GeSnS2Se2, 2D slab, +2.4% uniaxial strain along a shortest lattice vector / DFT (r2SCAN) / electron affinity 5.7 eV
InBiSb2Te6, 2D slab / DFT-PBEsol (remark: doubtful) / electron affinity 4.6 eV